{"compound": "diamond-cubic Ge", "system": "interstitial zinc (Zn_i), experimental lattice constant, charge state +1, S = 1/2, approximately Td symmetry", "method": "PBEsol on HSE06 geometries", "remark": "probably depends on the cell's size", "total net spin on germanium atoms [electrons]": 0.81, "total net spin on zinc atoms [electrons]": 0.19}
{"compound": "rutile GeO2", "system": "manganese substitutional on germanium (Mn_Ge), charge state -1, spin S = 2, roughly D2h local symmetry", "method": "r²SCAN on HSE06 geometries", "total net spin on germanium atoms [electrons]": 0.06, "total net spin on manganese atoms [electrons]": 3.67, "total net spin on oxygen atoms [electrons]": 0.27}